Calculated properties

Within r2SCAN+rVV10, non-polar orthorhombic (Pbcn) HfO2 with Al on 6.25% of the cation sites, compensating vacancies on 1.56% of the O sites and uncompensated vacancies on 1.56% of the O sites (stress-free, one quasi-random Hf30Al2O62 cell) (remark: not checked against measurements) is found to have an energy above the polar orthorhombic phase (Pca2_1) of 75.4 meV per formula unit. tetragonal P42/nmc Hf0.25Zr0.75O2 (stress-free, one quasi-random Zr24Hf8O64 cell) was studied in r2SCAN+rVV10 (remark: this method missed its lab check), where its energy above the polar orthorhombic phase (Pca2_1) equals 40.3 meV per formula unit. Within r2SCAN+rVV10, monoclinic (P21/c) HfO2 with Zr on 75% of cation sites, the dopants filling adjacent cation planes in turn, normal to the polar phase's b axis (stress-free, Zr24Hf8O64 cell) (remark: not checked against measurements) is found to have an energy above the polar orthorhombic phase (Pca2_1) of -36.3 meV per formula unit. P21/c ZrO2 with 12.5% of the cations replaced by Gd, charge-balanced by O vacancies at 3.12% site concentration (stress-free, one quasi-random Zr28Gd4O62 cell) was studied in DFT-r2SCAN (remark: not checked against measurements; a more distorted form of the stress-free polar phase is lower), where its energy above the polar orthorhombic phase (Pca2_1) equals -37.8 meV per formula unit. P21/c HfO2 with 12.5% of the cations replaced by Bi, charge-balanced by O vacancies at 3.12% site concentration (stress-free, one quasi-random Hf28Bi4O62 cell) was studied in DFT (LDA) (remark: not checked against measurements), where its energy above the polar orthorhombic phase (Pca2_1) equals -13.3 meV per formula unit. Within DFT-r2SCAN, antipolar orthorhombic (Pbca) HfO2 doped with 6.25 cat.% Er, charge-compensated by oxygen vacancies on 1.56% of the O sites (stress-free, one quasi-random Hf30Er2O63 cell) (remark: not checked against measurements) is found to have an energy above the polar orthorhombic phase (Pca2_1) of -12.5 meV per formula unit. P21/c Hf0.5Zr0.5O2 with 6.25% of the cations replaced by Ni, charge-balanced by O vacancies at 3.12% site concentration (stress-free, one quasi-random Hf15Zr15Ni2O62 cell) was studied in DFT-r2SCAN (remark: not checked against measurements), where its energy above the polar orthorhombic phase (Pca2_1) equals -52.7 meV per formula unit. Within r2SCAN+rVV10, monoclinic (P21/c) ZrO2 with Al on 12.5% of the cation sites, Ge on 6.25% of the cation sites and compensating vacancies on 3.12% of the O sites (stress-free, one quasi-random Zr26Al4Ge2O62 cell) (remark: not checked against measurements; the polar phase is strongly distorted) is found to have an energy above the polar orthorhombic phase (Pca2_1) of -74.9 meV per formula unit. antipolar orthorhombic (Pbca) ZrO2 doped with 6.25 cat.% Ni, charge-compensated by oxygen vacancies on 3.12% of the O sites (stress-free, one quasi-random Zr30Ni2O62 cell) was studied in DFT-PBEsol (remark: not checked against measurements), where its energy above the polar orthorhombic phase (Pca2_1) equals -4.5 meV per formula unit. Within HSE06 on r2SCAN+rVV10 geometries, antipolar orthorhombic (Pbca) ZrO2 with Y on 6.25% of the cation sites and compensating vacancies on 1.56% of the O sites, with the dopants filling adjacent cation planes in turn, normal to the polar phase's b axis (stress-free, Zr30Y2O63 cell) (remark: not checked against measurements) is found to have an energy above the polar orthorhombic phase (Pca2_1) of -4.9 meV per formula unit. antipolar orthorhombic (Pbca) HfO2 with Si on 6.25% of the cation sites and uncompensated vacancies on 1.56% of the O sites (stress-free, one quasi-random Hf30Si2O63 cell) was studied in r2SCAN+rVV10 (remark: not checked against measurements), where its energy above the polar orthorhombic phase (Pca2_1) equals 4.6 meV per formula unit. Within DFT-PBEsol, the antipolar Pbca phase of ZrO2 with Ga and Ta substituted on 6.25% and 6.25% of the cation sites, respectively (stress-free, one quasi-random Zr28Ga2Ta2O64 cell) (remark: not checked against measurements) is found to have an energy above the polar orthorhombic phase (Pca2_1) of 4.2 meV per formula unit. Within DFT-PBEsol, Hf0.5Zr0.5O2 in the tetragonal P42/nmc structure with La replacing 6.25% of the cations and F replacing 3.12% of the anions (stress-free, one quasi-random Hf15Zr15La2O62F2 cell) (remark: the same calculation in r2SCAN+rVV10 missed its lab check) is found to have an energy above the polar orthorhombic phase (Pca2_1) of 37.1 meV per formula unit. Within DFT (LDA), tetragonal (P42/nmc) HfO2 with In on 12.5% of the cation sites and compensating vacancies on 3.12% of the O sites (stress-free, one quasi-random Hf28In4O62 cell) (remark: the same calculation in r2SCAN+rVV10 missed its lab check; the tetragonal cell is distorted, and is tetragonal only on average) is found to have an energy above the polar orthorhombic phase (Pca2_1) of 1.4 meV per formula unit. P21/c ZrO2 with 18.8% of the cations replaced by Lu, charge-balanced by O vacancies at 4.69% site concentration (stress-free, one quasi-random Zr26Lu6O61 cell) was studied in DFT-r2SCAN (remark: not checked against measurements; the polar phase is strongly distorted; the monoclinic phase is strongly distorted), where its energy above the polar orthorhombic phase (Pca2_1) equals -30.7 meV per formula unit. Within DFT-PBEsol, HfO2 in the tetragonal P42/nmc structure with Y replacing 6.25% of the cations and F replacing 3.12% of the anions (stress-free, one quasi-random Hf30Y2O62F2 cell) (remark: the same calculation in r2SCAN+rVV10 missed its lab check; the tetragonal cell is distorted, and is tetragonal only on average) is found to have an energy above the polar orthorhombic phase (Pca2_1) of 62.8 meV per formula unit.